Formula; System; Theory; Remark; Total energy of the corresponding bulk phase relative to the bulk m-phase (P21/c) [meV per cation]
a free-standing (001) film of 5 cation layers cut from non-polar orthorhombic (Pbcn) ZrO2; indexed on a 5.0 × 5.6 × 5.2 Å cell, bare; one-shot HSE06 on r2SCAN+rVV10 orbitals and geometries; not checked against measurements; 108.6
freestanding HfO2 membrane with (001) faces and 6 cation layers, derived from the polar oIII polymorph (Pca2_1); polar axis along c, uptake of 1 NH3 per face per 26 Å² cell, face polarity as cut; LDA on r2SCAN+rVV10 geometries; not checked against measurements; 48.6
T-phase (P42/nmc) Hf0.5Zr0.5O2 (101) film with 5 layers of metal ions and vacuum on both sides; 3 H2O adsorbed on each side of the slab per 45 Å² cell, Hf and Zr on alternating planes, indexed to a 3.6 × 3.6 × 5.2 Å bulk cell; PBEsol on r2SCAN+rVV10 geometries; not checked against measurements; 106.6